Simulation summary

With PBE+D3(BJ), we obtain for γ-Si3N4 (space group Fd-3m) (-1.6% biaxial strain in the (001) plane) a calculated minimum direct band gap of 3.269 eV. Experimentally, unstrained Si3N4 (c (cubic), Fd-3m) has a band gap of 4.8 eV.